Simulation summary

Task: estimate the DD-r2SCANH result for an As dopant on a P site (site 2 of 2) in calcium monophosphide (P6̄2m, hexagonal) (1 in 36).
Answer: computed widest gap near the Fermi level 1.293 eV and computed gap between filled and empty levels 1.293 eV

Task: estimate the WC result for a (112̄0) slab of Cd₂SnS₂Se (P3m1, trigonal) (7.9 Å film) (remark: doubtful: it includes the strain energy of another functional's geometry).
Answer: surface energy 0.48 J/m2

Q: What does vdW-DF-cx give for a (001) slab of IrSbTe (P2₁3, cubic) (9.6 Å film)?
A: The electron affinity is 4.76 eV.

Task: estimate the TASK result for Sb substituting for Zn (site 2 of 3) in Mg3Zn3S4Se2 (P3m1) (1 in 12).
Answer: computed widest gap near the Fermi level 0.959 eV and computed gap between filled and empty levels 0.959 eV

Q: What does GGA-PBEsol give for Zr₂TiC₂ (C2/m, monoclinic)?
A: The density of states within about 0.4 eV of the Fermi level is 0.511 states/eV per atom.

Q: What does BEEF-vdW give for a neutral Ta self-interstitial in TaPtTe₅ (P2₁/m, monoclinic) (28-atom cell)?
A: The density of states within about 0.4 eV of the Fermi level is 0.347 states/eV per atom.

Task: estimate the HSE result for a Mg dopant on a Si site in silica (I4̄2d, tetragonal) (1 in 16).
Answer: computed widest gap near the Fermi level 5.440 eV, computed gap between filled and empty levels 1.317 eV, net spin moment of the cell 2 μB and largest spin moment on one atom 0.394 μB
As measured, undoped SiO2 (amorphous, fused silica) has a band gap of 8.9 eV.

Q: What does HSE give for a (001)-oriented film of LaSn (about 13 Å thick, with Ba for the outermost La)?
A: The density of states within about 0.2 eV of the Fermi level is 0.733 states/eV per atom.